First-principles data

amorphous indium gallium zinc oxide with an atomic ratio of In:Ga:Zn = 5:1:3, H atom (of a hydroxyl; nearest O at 0.968 and 2.28 Å; its O has Zn at 2.15 Å (which has 4 O), In at 2.22 Å (6 O), Zn at 2.33 Å (5 O)) at interstitial H (charge -1; as a hydroxyl; nearest metals Zn at 2.5 Å, Zn at 2.8 Å, In at 2.8 Å, In at 2.8 Å and Zn at 2.8 Å) by LAK on r2SCAN geometries (remark: such values missed their lab check, which had only other elements; a learned potential made the glass; it may ionize in a larger cell; metals trap two of the electrons, and in HSE06 such forms are almost never as stable as charge +1; includes a lasting rearrangement of the glass) => C_Q (e²qQ/h) of ²H 0.296 MHz, asymmetry η_Q of the quadrupole coupling tensor 0.01
amorphous ternary oxide containing indium and zinc in a mole ratio of 2 to 1, H atom (neighbours Zn at 1.81 Å (which has 3 O), In at 1.85 Å (4 O); nearest O at 2.52 and 2.64 Å) at interstitial H (charge -1; as H on metal; nearest metals Zn at 1.8 Å, In at 1.9 Å, Zn at 2.3 Å, Zn at 2.9 Å and In at 3.5 Å) by LAK on r2SCAN geometries (remark: such values missed their lab check, which had only other elements; a learned potential made the glass; usually not the lowest form at this charge) => C_Q (e²qQ/h) of ²H 0.061 MHz, asymmetry η_Q of the quadrupole coupling tensor 0.23